Calculated properties

Calculations on a neutral fluorine vacancy defect in BiHgCsF6 (space group P312) (27-site supercell, all Δμ = 0 relative to the elemental phases) with SevenNet-l3i5 (machine-learned potential) yield a defect formation energy of 2.94 eV. Calculations on a neutral sulfur vacancy defect in MgBaS2O8 (space group R-3) (48-site supercell, all Δμ = 0 relative to the elemental phases) with SevenNet-l3i5 (machine-learned potential) yield a defect formation energy of 13.55 eV. With MACE-MPA-0 (machine-learned potential), we obtain for neutral interstitial oxygen in ZnCdSc4O8 (space group F-43m) (28-site supercell, all Δμ = 0 relative to the elemental phases) a defect formation energy of 1.25 eV. Calculations on neutral rhodium on the sulfur site in PbInRh3S2 (space group R-3m) (28-site supercell, all Δμ = 0 relative to the elemental phases) with PBEsol yield a defect formation energy of 2.88 eV.